Simulation summary

Q: What does r2SCAN on HSE06 geometries give for Si on Zr's site in monoclinic ZrO2 [P21/c] (charge +1, spin 1/2, about C1 symmetry, nucleus: Zr with 7 O at 2.08 to 2.19 Å, 2.08 Å from the atom with the most spin) (remark: the isotropic part is numerically unsure by about 3 MHz; the isotropic part lacks core polarization; in a test radical the isotropic part was over 25% off the all-electron value)?
A: The a_iso(⁹¹Zr) is 13.4 MHz.

Task: estimate the DD-PBE0 on HSE06 geometries result for an oxygen divacancy in ZrHfO4 [Pc] (polar orthorhombic phase, Hf and Zr in alternate (001) planes, charge +1, spin 1/2, on the O site with 1 Hf and 2 Zr at a mean 2.11 Å and the O site with 2 Hf and 2 Zr at a mean 2.19 Å, about C1 symmetry, nucleus: Zr with 6 O at 2.10 to 2.21 Å, with the most spin) (remark: the isotropic part is numerically unsure by about 3 MHz; the isotropic part lacks core polarization).
Answer: a_iso(⁹¹Zr) -105 MHz